Task: estimate the r²SCAN+rVV10 result for α-GeS.
Answer: electron effective mass 0.29 m₀

Q: What does DFT-r2SCAN give for MgAl₂Te₄ [No. 40]?
A: The electron effective mass is 0.22 m₀.

Task: estimate the DFT-HSE06 result for SrPbSCl₂ [No. 10] (on the lattice of SrCaSCl2).
Answer: electron effective mass 0.53 m₀

Q: What does r²SCAN+D3(BJ)+SOC give for C₂F₃N [No. 14] (at 1.5 GPa) (remark: doubtful)?
A: The electron effective mass is 2.95 m₀.

Task: estimate the optB88-vdW result for ordered Cs₁.₅Rb₀.₅S [No. 115].
Answer: electron effective mass 0.34 m₀

Q: What does DFT-HSE06 give for SrPtO3 [P6322] (remark: doubtful)?
A: The electron effective mass is 1.71 m₀.

Task: estimate the DFT-PBEsol result for chalcopyrite AgInS2 [I-42d] (-0.5% uniaxial strain along [110]) (remark: doubtful: the gap is so narrow that the bands may be inverted).
Answer: electron effective mass 0.06 m₀

Task: estimate the DFT-HSE06 result for C14H14PtO16 [P-1].
Answer: electron effective mass 1.76 m₀

Task: estimate the r²SCAN+D3(BJ) result for Bi₂Si₃O₉ [No. 176].
Answer: electron effective mass 0.88 m₀

Task: estimate the MS2 result for Ga₂Se₂Te [No. 109] (+1% biaxial strain in the (100) plane) (remark: doubtful).
Answer: electron effective mass 0.42 m₀

Task: estimate the DFT (LDA) result for Sr₃Al₂O₆ [No. 139] (+1.2% biaxial strain in the (100) plane).
Answer: electron effective mass 0.53 m₀

Q: What does DFT (LDA) give for ordered MgSn₀.₇₅Ge₀.₂₅As₂ [No. 1]?
A: The electron effective mass is 0.06 m₀.

Q: What does DFT-r2SCAN give for Mg₂HgS₂Te [No. 36]?
A: The electron effective mass is 0.23 m₀.

Q: What does LAK give for Ba₂SnTeS₆ [No. 31]?
A: The electron effective mass is 0.63 m₀.

Q: What does DFT-PBEsol give for wurtzite CdS [P63mc]?
A: The electron effective mass is 0.12 m₀.
In experiments on it, the electron mass is 0.205 m_e (wurtzite, single crystal, exciton magneto-absorption).

Task: estimate the DFT (LDA) result for CBr₃F [No. 62] (at 6 GPa) (remark: doubtful).
Answer: electron effective mass 2.67 m₀

Q: What does GLLB-SC give for ordered PbCdS₁.₅Te₀.₅ [No. 38]?
A: The electron effective mass is 0.40 m₀.

Q: What does HSE06+D3(BJ) give for C₈H₂₆Al₂N₄ [No. 2]?
A: The electron effective mass is 1.11 m₀.

Task: estimate the MVS result for LiTlO [P63mc].
Answer: electron effective mass 0.22 m₀

Q: What does DFT (LDA) give for PbSnMgSe₃ [No. 44]?
A: The electron effective mass is 0.19 m₀.

Task: estimate the DFT (LDA) result for SbTlF₆ [No. 148].
Answer: electron effective mass 0.98 m₀

Q: What does DFT-HSE06 give for Pb2AlNbO6 [Fm-3m]?
A: The electron effective mass is 0.58 m₀.

Task: estimate the rSCAN result for Na₂InBiI₆ [No. 146] (remark: doubtful).
Answer: electron effective mass 0.63 m₀

Task: estimate the DFT-HSE06 result for ordered Cd₀.₆Zn₀.₄Te₀.₈Se₀.₂ [No. 8] (at 1.5 GPa).
Answer: electron effective mass 0.11 m₀

Q: What does TASK give for ordered Ga₀.₂Al₀.₈P₀.₈As₀.₂ [No. 82] (remark: doubtful)?
A: The electron effective mass is 0.32 m₀.

Task: estimate the DFT-PBEsol result for ScNbO₄ [No. 65] (-0.8% uniaxial strain along [100]).
Answer: electron effective mass 0.83 m₀

Q: What does MS-PBEl give for tetragonal CHN [No. 107] (at 4 GPa)?
A: The electron effective mass is 1.29 m₀.

Task: estimate the DFT (LDA) result for CO2 [P42/mnm].
Answer: electron effective mass 0.85 m₀

Q: What does r²SCAN+rVV10 give for r-BN [R3m] (at 1.5 GPa)?
A: The electron effective mass is 0.47 m₀.

Task: estimate the DFT (LDA) result for CS2 [Pbcn] (at 6 GPa).
Answer: electron effective mass 0.74 m₀

Q: What does DFT (LDA) give for KMnCl₃ [No. 221] (remark: doubtful)?
A: The electron effective mass is 3.06 m₀.

Task: estimate the r²SCAN+D3(BJ) result for C₇H₁₀O₅ [No. 4].
Answer: electron effective mass 3.80 m₀